First-principles data

PET-OMat-S (machine-learned potential) predicts that the V_Ir^0 defect (site 2 of 7) in Fe3Ir13 [Amm2] (supercell of 32 atoms, under iridium-rich conditions) has a defect formation energy of 1.9 eV.
PET-MAD-S 1.6+D3(BJ) (machine-learned potential) predicts that CsAlSe2 [Ama2] has a V/N of 37 Å3/atom.
rev-vdW-DF2 predicts that Pt substituting for Ru in RuAl5 [I4/mcm] (1 in 8) has a density of electronic states g(E) within roughly 0.4 eV on either side of the Fermi level of 0.422 states/eV per atom.
DFT-r2SCAN gives Mo3Cr4 [I4/mmm] a density of electronic states g(E) within roughly 0.2 eV on either side of the Fermi level of 0.652 states/eV per atom.
HSE06+D3(BJ) gives the V_Se^0 defect (site 1 of 8) in TiSnPt2Se8 [P3m1] (36-atom host supercell, chemical potentials taken from the elemental phases) (remark: doubtful: it includes the strain energy of another functional's geometry) a defect formation energy of 2.8 eV.
DFT-r2SCAN predicts that In2Ga2BAs5 [R3m] has a cell length a of 4.020 angstrom and a c-axis length of 49.82 angstrom.
DFT-HSE06 predicts that Y4Si3GeO14 [P21] has a bulk modulus of 153 GPa.
DFT-r2SCAN predicts that TiNbWAl [F-43m] has an E_form of -0.2 eV per atom.
r2SCAN+SOC gives Hf2MoSi2 [P4/mbm] a theoretical VBM–CBM gap of 0.0 eV.
DFT-PBEsol gives Ta3MnIr4 [Cmmm] a density of electronic states g(E) within roughly 0.4 eV on either side of the Fermi level of 0.642 states/eV per atom, a spin polarisation near the Fermi level of 2.90 % and a maximum site-projected spin moment of 1.427 μB.
WC predicts that the (10-11) surface of YGa3 [R-3m] (10.4 Å film) (remark: doubtful: it includes the strain energy of another functional's geometry) has a surface formation energy of 1.1 J/m².
GW (G₀W₀@r2SCAN) predicts that a neutral Si-on-Te antisite in Mg2SiTe4 [I-42m] (56-atom cell) has a theoretical max. energy gap near EF of 2.441 eV and a theoretical ε(lowest unoccupied) − ε(highest occupied) of 2.441 eV.
PBEsol+D3(BJ) gives InAuSb2(11-20) [P3m1] (film 8.6 angstroms in thickness) a WF of 4.2 eV.
DFT-PBEsol predicts that Sc3Zn2Ga(11-20) [P-3m1] (film 4.7 angstroms in thickness) has a density of electronic states g(E) within roughly 0.2 eV on either side of the Fermi level of 1.376 states/eV per atom.
DFT-r2SCAN predicts that Ni substituting for Cu (3-fold site) in Ba3Cu4Sb4 [P-1] (1 in 12) has a density of electronic states g(E) within roughly 0.4 eV on either side of the Fermi level of 0.224 states/eV per atom.
DFT-r2SCAN gives Zr4GeC2As [P-6m2] an E_form of -1.1 eV per atom.
PET-OMAD-S (machine-learned potential) predicts that BaPd2GeAs [I4/mmm] has an elastic stiffness c44 of 44.70 GPa, a Voigt-Reuss-Hill Poisson ratio ν_VRH of 0.326, a longitudinal wave velocity of the polycrystalline aggregate of 4.068 km/s, a vt (polycrystal) of 2.067 km/s and an elastic Debye temperature θD of 252.5 K.
DFT-r2SCAN gives ScInAlN3 [C2/c] a CBM effective mass of 0.67 m_0.
HSE06+D3(BJ) gives Te substituting for Cl in YOCl [R-3m] (1 in 8) (remark: doubtful: differences from other cells or methods may come from unequal k-meshes, smearings or other settings) a maximum site-projected spin moment of 0.597 μB.
SevenNet-l3i5 (machine-learned potential) gives V2FeNi3Zn6 [I4mm] a Hill shear modulus of 41.83 GPa, a Hill Young's modulus EH of 114.5 GPa, a highest Gamma-point phonon wavenumber of the calculated cell of 289.5 cm-1, a mixing enthalpy with respect to P4/mmm VNi2Zn3 and P4/mmm VFe2Zn3 of 26.76 meV per atom, a Voigt-Reuss-Hill Poisson ratio ν_VRH of 0.369 and a longitudinal wave velocity of the polycrystalline aggregate of 5.053 km/s.
DFT-r2SCAN predicts that the V_Y^0 defect (site 2 of 2) in Y8Si5As [I-4] (supercell of 28 atoms) has a mean radial shift ⟨Δr⟩ of the defect's first neighbours (negative if inward) of -0.030 angstrom and a maximum host-atom displacement of 0.363 angstrom.
DFT-PBEsol gives the Mg_Ag defect (next to 8 Ag and 4 Ga) in Ag6GaAl [P4/mmm] (on 1 of 24 sublattice sites) (remark: doubtful) a ΔE_sub of -0.5 eV.
rMS-RPBEl predicts that Rh5Si3 [Pbam] (remark: doubtful: it includes the strain energy of another functional's geometry) has an E_form of -0.8 eV per atom.
DFT-r2SCAN gives the Ca_K defect (site 1 of 2) in K4Ta3NbO12 [R-3m] (on 1 of 8 sublattice sites) a cell length a of 5.647 angstrom, a c-axis length of 27.64 angstrom, an average bond length at the dopant site (12 nearest neighbors) of 2.778 angstrom and a relative variation of the volume per atom of 0.030 %.